rock-salt TiC, dilute substitutional niobium on the titanium site (NbTi) by r2SCAN (remark: with a chemical potential of -1.96 eV for the replaced atom) -> heat of solution from its element -1.70 eV
wurtzite GaN, lithium–lithium complex (Li_Ga–Li_i) by r2SCAN -> binding energy (positive if they attract) (Li_Ga(-1) + Li_i(+1) → Li_Ga–Li_i(0)) 1.22 eV, binding energy (positive if they attract) (Li_Ga(-2) + Li_i(+1) → Li_Ga–Li_i(-1)) 1.72 eV